Calculated properties

formula & space group & case & theory & remark & result & lab value \\
\hline
V$_5$Cr$_4$ & I4/mmm, no. 139 & (110)-oriented surface, t$_{film}$ = 12.3 Å & LDA & - & theoretical band-gap energy 0.00 eV & - \\
Nb$_2$C (diniobium carbide) & P-3m1, no. 164 & aluminum substituting for niobium, 1 out of 18 & PBEsol & - & DOS near E$_F$ (about ±0.4 eV) 0.501 states/eV per atom & - \\
LaSc$_3$Zn$_4$ & P4/mmm, no. 123 & - & HSE06 & - & DOS near E$_F$ (about ±0.4 eV) 0.646 states/eV per atom & - \\
ordered ZnSi$_{0.25}$Ge$_{0.75}$O$_3$ & Cm, no. 8 & - & r2SCAN & - & mass per unit volume 4.464 g/cm^3; mean nearest-neighbor separation 1.760 Å; a-axis length 13.54 Å; b-axis length 5.658 Å; lattice constant c 9.476 Å; lattice angle β of the conventional cell 134.2 deg & - \\
hexagonal mercuric oxide & - & - & rMGGAC & - & theoretical largest gap near E$_F$ 1.554 eV; theoretical ε(lowest unoccupied) − ε(highest occupied) 1.554 eV & HgO (Pnma): band gap 2.2 eV \\
ordered Mg$_{0.5}$Zn$_{0.5}$O & P-6m2, no. 187 & - & PBEsol+D3(BJ) & - & mean atomic volume 11.0 A^3/atom & - \\
ordered GaP$_{0.875}$As$_{0.125}$ & R3, no. 146 & neutral arsenic-on-gallium antisite (site 3 of 4), 32-atom supercell & HISS & - & theoretical largest gap near E$_F$ 0.955 eV; theoretical ε(lowest unoccupied) − ε(highest occupied) 0.955 eV & - \\
Mg$_2$Al$_2$S$_2$Se$_3$ & P-3m1, no. 164 & freestanding sheet, 2-layer-thick film & rMGGAC & - & theoretical min. direct gap 3.018 eV & - \\
Ta$_5$Pd & P4/mmm, no. 123 & neutral hydrogen in an interstitial position, 24-atom supercell, referenced to the pure elements & PBEsol & - & formation energy E$_f$ -0.36 eV & - \\
Ba$_2$AgPd$_3$Zn$_4$ & C222, no. 21 & - & HSE06 & doubtful: the cell and its end members may not have kept one structure & mixing enthalpy with respect to I4/mmm BaAg$_2$Zn$_2$ and I4/mmm BaPd$_2$Zn$_2$ 10.74 meV/atom & - \\
IrNiCu2Al4 & Cmm2 & neutral Cu-on-Al antisite (site 2 of 3), 32-atom cell, from the pure elements & r²SCAN+rVV10 & - & formation energy E$_f$ 0.31 eV & - \\
La2Au3Cu & Pmm2 & Cd substituting for Au (next to 3 Au), 1 in 12 & WC & - & DOS near E$_F$ (about ±0.4 eV) 0.692 states/eV per atom & - \\
CaAuBiSe$_3$ & P2$_1$/m, no. 11 & (010)-oriented surface, t$_{film}$ = 8.1 Å & r2SCAN & - & ionisation energy 5.16 eV & - \\
Mg2Ag3PdAl4 & P1 & - & r2SCAN & - & mean atomic volume 17.0 A^3/atom & - \\
ordered Cd$_{0.75}$Zn$_{0.25}$S$_{0.5}$Se$_{0.5}$ & Cmm2, no. 35 & neutral cadmium monovacancy (site 1 of 2), 32-atom supercell, referenced to the pure elements & LDA & - & formation energy E$_f$ 3.37 eV & - \\
TaV$_2$Si$_6$ & C222, no. 21 & neutral vanadium monovacancy, 36-atom supercell, referenced to the pure elements & PBEsol & - & formation energy E$_f$ 3.40 eV & - \\
Pt2Cu & Cmcm & (001) surface, 7.7 Å film & rMS-RPBEl & - & work function 5.17 eV & - \\
Sc$_2$Mn$_2$CSi$_2$ & I4/mmm, no. 139 & - & r2SCAN & - & a-axis length 3.796 Å; lattice constant c 13.51 Å & - \\
LaPtPdGa$_2$ & P4/nmm, no. 129 & (100)-oriented surface, t$_{film}$ = 4.3 Å & HSE12s & - & work function 3.08 eV & - \\
WTiO4 & P21212 & (010) surface, 9.9 Å film & PBEsol+DMFT & - & largest persistent d-electron local moment in the paramagnet 0.055 Bohr magnetons; maximum equal-time d-shell moment 1.253 Bohr magnetons & - \\
Pt$_2$Al$_3$ & P-3m1, no. 164 & gallium substituting for platinum, 1 out of 18 & PBEsol & - & DOS near E$_F$ (about ±0.4 eV) 0.169 states/eV per atom & - \\
La$_3$Se$_2$S & P-3m1, no. 164 & neutral selenium-on-sulfur antisite, 24-atom supercell & r2SCAN & - & average outward relaxation of the first-neighbor shell around the defect 0.080 Å; maximum atomic displacement in the host lattice 0.080 Å & - \\
HfVS$_4$ & P-3m1, no. 164 & lutetium substituting for hafnium, 1 out of 6 & PET-OMat-S (machine-learned potential) & doubtful: it includes the strain energy of another functional's geometry & substitution energy E$_{sub}$ 0.75 eV & - \\
Fe5Ga & C2/m & (110) surface, 10.4 Å film & r2SCAN & - & work function 3.82 eV & - \\
Ba2ThCu2Se5 & C2/m & (010) surface, 8.4 Å film & HSEsol & - & theoretical min. direct gap 2.002 eV & - \\
laitakarite (Bi$_4$Se$_3$) & - & - & HSE06+D3(BJ) & - & theoretical ε(lowest unoccupied) − ε(highest occupied) 0.025 eV & - \\
Ti$_3$CrCuTe$_8$ & R3m, no. 160 & - & AM05 & doubtful: it includes the strain energy of another functional's geometry & enthalpy of formation -0.46 eV per atom & - \\
In$_3$Al$_2$Ga$_2$P$_2$As$_5$ & Cm, no. 8 & - & N12 & - & polycrystalline longitudinal sound velocity 4.973 km s⁻¹; aggregate shear-wave velocity V$_S$ 2.827 km s⁻¹; Debye temperature from elastic wave velocities 325.1 K & - \\
ZrIr$_2$Zn & Fm-3m, no. 225 & (110)-oriented surface, t$_{film}$ = 4.4 Å & rev-vdW-DF2 & - & work function 4.48 eV & - \\
Sr2CuS3 & Immm & - & MS-PBEl & doubtful: it includes the strain energy of another functional's geometry & enthalpy of formation -1.44 eV per atom & - \\
In$_4$NP$_3$ & Amm2, no. 38 & neutral indium monovacancy (next to 4 P), 32-atom supercell & r2SCAN & - & average outward relaxation of the first-neighbor shell around the defect -0.814 Å; maximum atomic displacement in the host lattice 2.351 Å & - \\
NbRhAu & I4mm & neutral Rh-on-Au antisite, 27-atom cell, from the pure elements & r²SCAN+SOC & doubtful: it includes the strain energy of another functional's geometry & formation energy E$_f$ -0.21 eV & - \\